{"formula": "TaMo₃", "sg": "Immm", "xc": "DFT (r2SCAN)", "volume per atom [Å^3/atom]": 16.1}